Computed values

We ran r²SCAN on diffusion of the pair of substitutional Ni and a vacancy on Si sites along the (114)[1-10] symmetric tilt grain boundary in C11b MoSi2 (remark: not checked against measurements; may be too low, as the bulk's cell is small) and found that its migration barrier in the easiest direction minus the bulk's, plus the segregation energy is -4.06 eV.